Within LAK ΔSCF on r2SCAN geometries, the metal atom (of those within 4 Å) whose 1s level changes most at an O vacancy (charge +2) in amorphous InGaZnO$_4$ quenched at 270 K/ps (remark: not checked against measurements; a learned potential made the glass; without the cell's charged background, about 0.2 eV higher per unit of positive charge; most sites include a lasting rearrangement of the glass) is found to have a mean Zn 2p core-level binding-energy shift over the 5 sites bonded to 3 O (relative to the Zn mean in the defect-free film) of 0.57 eV and a mean Zn 2p core-level binding-energy shift over the 6 sites bonded to 4 O (relative to the Zn mean in the defect-free film) of 0.42 eV.